compound	space group	theory	formation energy per atom [eV/atom]
BaMg$_{2}$GaAlN$_{4}$	I$\bar{4}$	r²SCAN	-1.03
CuGa5Se4	I-4	r2SCAN+rVV10	-0.33
Y$_{2}$Si$_{2}$O$_{7}$	Fd$\bar{3}$m	r²SCAN	-3.35
Ag$_{3}$Cl$_{4}$	R$\bar{3}$m	r2SCAN+rVV10	-0.61
Al$_{4}$GeP$_{3}$	P$\bar{4}$m2	PBEsol	-0.36
Sr$_{10}$As$_{2}$Se$_{7}$	P2$_{1}$/c	r²SCAN	-2.09
TmRhSn	P$\bar{6}$2m	r²SCAN	-0.98
wurtzite-stannite Cu$_{2}$MgSiS$_{4}$	-	r²SCAN	-0.85
Ti$_{2}$VO$_{6}$	P4$_{2}$/mnm	r2SCAN+U	-3.00
PtTi$_{2}$O$_{6}$	P$\bar{3}$1m	r²SCAN	-2.33
Cs$_{4}$Cd$_{6}$S$_{9}$	P$\bar{1}$	r²SCAN	-0.99
Pt2CuIn	P4/mmm	HSE06	-0.51